[PBEsol ΔSCF on r²SCAN geometries] InGaZnO4 (indium gallium zinc oxide) [P2/m], Si incorporated on the Ga sublattice (Si_Ga), Ga and Zn ordered in rows, charge +1, atom: O with 1 Si at 1.67 Å, 1 Ga at 2.00 Å and 1 Zn at 2.10 Å, 1.7 Å from the defect (remark: such values missed their lab check): O 1s XPS chemical shift vs. the equivalent site in the defect-free crystal = 0.96 eV, O 1s core-level shift with respect to the site-averaged pristine bulk value = 1.22 eV
[r²SCAN ΔSCF] amorphous In-Ga-Zn oxide (In:Ga:Zn = 2:1:2), O atom (neighbours Ga at 1.82 Å (which has 4 O), Zn at 2.01 Å (4 O), In at 2.08 Å (4 O); 2.77 Å from the defect) at an O vacancy (charge +2; the missing O was bonded to 1 Ga and 3 Zn; nearest metals Ga at 2.1 Å, Zn at 2.2 Å, Zn at 2.3 Å, Zn at 2.7 Å and Zn at 3.2 Å) (remark: not checked against measurements; a learned potential made the glass; includes a lasting rearrangement of the glass; without the cell's charged background, about 0.2 eV higher per unit of positive charge): O 1s core-level binding energy shift relative to the O average in the defect-free film = 0.55 eV
[r²SCAN ΔSCF on r²SCAN+rVV10 geometries] (2×2)-O_hcp/Ru(0001) at θ_O = 0.25, O atom (bonded to N) of intact adsorbed N2O, adsorption density 0.99 nm⁻² (remark: not checked against measurements; at best metastable, as a reacted form is lower): O 1s BE shift (after adding the work function of the surface without adsorbates, reference: O attached to N in N2O vapor) = -3.14 eV, O 1s initial-state shift vs. N-bound O in N2O(g), adsorbate-free surface work function added = 0.72 eV, O 1s final-state shift (screening part only) vs. N-bonded O in N2O(g), after adding the adsorbate-free surface work function = -3.86 eV
[LAK ΔSCF on r²SCAN geometries] amorphous mixed oxide of indium, gallium and zinc in the atomic proportions 5:1:6, O atom (neighbours Zn at 1.96 Å (which has 4 O), Ga at 1.99 Å (3 O), Zn at 2.00 Å (4 O), Zn at 2.09 Å (4 O); 3.05 Å from the defect) at an O vacancy (charge 0; the missing O was bonded to 1 In, 1 Ga and 1 Zn; nearest metals Ga at 1.5 Å, Zn at 1.7 Å, In at 2.4 Å, Zn at 3.2 Å and In at 3.7 Å) (remark: not checked against measurements; a learned potential made the glass): O 1s core-level binding energy shift relative to the O average in the defect-free film = 0.23 eV